{"compound": "Mn8VSi15O40", "space_group": "P-1, no. 2", "method": "r²SCAN+U", "remark": "the magnetic order is undecided", "highest magnetic moment on any atom [μB]": 4.21, "saturation magnetisation μ_0M_s [T]": 0.39, "ferromagnetic stabilization energy relative to the lowest competing magnetic order [meV per magnetic atom]": -1}
{"compound": "titanium copper carbide (Ti4CuC3)", "space_group": "P63/mmc, no. 194", "method": "r²SCAN", "crystal density [g cm⁻³]": 5.24, "signed distance to the hull of all other phases (positive above) [meV atom⁻¹]": 83, "cohesive energy [eV/atom]": 6.43, "Fermi-level density of states [per eV per atom]": 0.47}
{"compound": "thulium aluminum germanide (TmAl2Ge2)", "space_group": "P-3m1, no. 164", "method": "r²SCAN", "remark": "4f moments left out", "magnetic moment per atom [Bohr magnetons per atom]": 0.0}
{"compound": "chromium tin fluoride (Cr2SnF7)", "space_group": "P2, no. 3", "method": "r²SCAN", "remark": "the magnetic order is undecided", "magnetic moment per atom [Bohr magnetons per atom]": 0.6}